First-principles data

- Si₄₄N₆₂H₂₆ supercell representing amorphous SiN:H with 20 at% H, reaction Si-H + H2O → Si-OH + H2 of one molecule with one Si-H bond, at one 1.48 Å bond picked for a low product, with the attacked Si bonded to 1 H and 3 N, and the leaving H to 1 Si, in the product: r2SCAN+rVV10 (remark: the glass is a bond-switching model) interatomic distance from the attacked Si center to the O of the reacting molecule 1.63 Å
- amorphous carbon-doped silicon oxide (SiCOH) with a methyl/Si molar ratio of one third (represented by Si₃₀C₁₀O₅₅H₃₀), reaction Si-CH3 + H2O → Si-OH + CH4 of one molecule with one Si-CH3 bond, at one 1.83 Å bond picked as typical, with the attacked Si bonded to O at 1.61, O at 1.62, O at 1.64 and C at 1.83 Å, and the leaving C to 3 H and 1 Si at angles of 110°, 111° and 112° to the bond, in the product: r2SCAN+rVV10 (remark: the glass is a bond-switching model) interatomic distance from the attacked Si center to the O of the reacting molecule 1.62 Å